Computed values

| formula | symmetry | theory | ε_∞ | RI | birefringence magnitude | below-gap reflectance | electronic contribution to the polarizability [Å³ per formula unit] |
|---|---|---|---|---|---|---|---|
| Cu2MgSiSe4 | I-42m | HSE06 hybrid DFT | 6.43 | 2.54 | 0.098 | 0.189 | 27.0 |